We ran MACE-MPA-0 (machine-learned potential) on TaCu2Co3Al3 (Amm2) (remark: doubtful: the cell and its end members may not have kept one structure) and found that its mixing energy relative to CuCoAl and TaCoAl in the P-62m structure is -14.79 meV/atom. When Ta2CuCo3Al3 (Amm2) is calculated with DFT-r2SCAN (remark: doubtful: the cell and its end members may not have kept one structure), the mixing energy relative to CuCoAl and TaCoAl in the P-62m structure is 14.14 meV/atom.